[ωB97M-V//r²SCAN+rVV10] amorphous AlF3, ligand transfer F* + AlH(CH3)2 → H* + AlF(CH3)2, which hands H to a top Al atom (originally bonded to 5 F), 1.39 nm² cell (remark: not checked against measurements; one site of one small amorphous model): energy of the most strongly bound state found relative to the separated reactants = -2.19 eV, reaction energy from the most stable bound state found to the separated products = 2.01 eV